Computed values

When the K3Na3Bi2 (11-20) surface (space group P3m1) (film 11.3 angstroms in thickness) is calculated with r2SCAN meta-GGA, the surface energy σ is 0.3 J m-2. We ran HSE06 hybrid DFT on the MoGeSi (100) surface (space group P4/nmm) (film 5.1 angstroms in thickness) (remark: doubtful: it includes the strain energy of another functional's geometry) and found that its surface energy σ is 2.2 J m-2. We ran PBEsol+D3(BJ) on the (11-20) surface of CsSrBr3 (space group R3c) (16.7 Å film) (remark: doubtful: it includes the strain energy of another functional's geometry) and found that its surface energy σ is 0.3 J m-2. When the V3Co7 (100) surface (space group C2/m) (film 6.2 angstroms in thickness) is calculated with r2SCAN+rVV10 (remark: doubtful), the surface energy σ is 2.7 J m-2. We ran r2SCAN+D3(BJ) on the gallium tantalate (010) surface (space group Pbcn) (film 5.8 angstroms in thickness) and found that its surface energy σ is 0.9 J m-2. We ran N12-SX on the (110) surface of MgScGa (space group F-43m) (6.8 Å film) (remark: doubtful: it includes the strain energy of another functional's geometry) and found that its surface energy σ is 1.3 J m-2. We ran DFT (PBEsol) on the chalcopyrite copper gallium selenide (110) surface (space group I-42d) (film 5.9 angstroms in thickness) and found that its surface energy σ is 0.4 J m-2. We ran DFT (PBEsol) on the Ta5Mo3 (110) surface (space group P4/mmm) (film 6.8 angstroms in thickness) and found that its surface energy σ is 2.9 J m-2. We ran MACE-MPA-0 (machine-learned potential) on the TmFe2Si2 (100) surface (space group I4/mmm) (film 3.9 angstroms in thickness) and found that its surface energy σ is 2.0 J m-2. When the MoPd2 (100) surface (space group Cmcm) (film 8.2 angstroms in thickness) is calculated with r2SCAN+SOC (remark: doubtful: it includes the strain energy of another functional's geometry), the surface energy σ is 2.4 J m-2. We ran MACE-MPA-0 (machine-learned potential) on the K2HOBr (010) surface (space group P21/m) (film 4.2 angstroms in thickness) and found that its surface energy σ is 0.3 J m-2. We ran PBEsol+SOC on the Gd2B3C2 (010) surface (space group Cmmm) (film 13.6 angstroms in thickness) and found that its surface energy σ is 3.4 J m-2. We ran DFT (PBEsol) on the (110) surface of NiAlS2 (space group I-42d) (5.5 Å film) and found that its surface energy σ is 0.5 J m-2. We ran r2SCAN meta-GGA on the NaCrSe2 (11-20) surface (space group R3m) (film 3.7 angstroms in thickness) and found that its surface energy σ is 0.5 J m-2. We ran r2SCAN meta-GGA on the Li3Ba2TaN4 (001) surface (space group C2/c) (film 14.4 angstroms in thickness) and found that its surface energy σ is 0.9 J m-2. When the (100) surface of Cd3Hg2S4Se (space group I-4m2) (8.3 Å film) is calculated with HISS (remark: doubtful: it includes the strain energy of another functional's geometry), the surface energy σ is 0.3 J m-2. When the (11-20) surface of SrSn2As2 (space group R-3m) (4.2 Å film) is calculated with r2SCAN+SOC (remark: doubtful: it includes the strain energy of another functional's geometry), the surface energy σ is 0.5 J m-2. We ran optB88-vdW on the Ru4PdSi5 (110) surface (space group P4/mmm) (film 6.2 angstroms in thickness) (remark: doubtful: it includes the strain energy of another functional's geometry) and found that its surface energy σ is 1.4 J m-2. We ran HSE06 hybrid DFT on the Nb2WMo (110) surface (space group P4/mmm) (film 4.5 angstroms in thickness) (remark: doubtful: it includes the strain energy of another functional's geometry) and found that its surface energy σ is 3.0 J m-2. We ran SG4 on the Ti8Ta6Al (10-11) surface (space group R-3) (film 11.8 angstroms in thickness) (remark: doubtful: it includes the strain energy of another functional's geometry) and found that its surface energy σ is 2.5 J m-2. We ran DFT (PBEsol) on the (001) surface of Ag2In (space group Cmcm) (4.8 Å film) and found that its surface energy σ is 0.8 J m-2. When the Nb2Si (101) surface (space group I4/mcm) (film 3.9 angstroms in thickness) is calculated with r2SCAN+SOC (remark: doubtful: it includes the strain energy of another functional's geometry), the surface energy σ is 2.3 J m-2. We ran rigid-ion Morse (force field) on the Sr5CaO6 (010) surface (space group C2/m) (film 10.8 angstroms in thickness) and found that its surface energy σ is 1.1 J m-2. We ran DFT (PBEsol) on the (001) surface of Ti3Ga2N (space group P4132) (8.5 Å film) and found that its surface energy σ is 2.3 J m-2.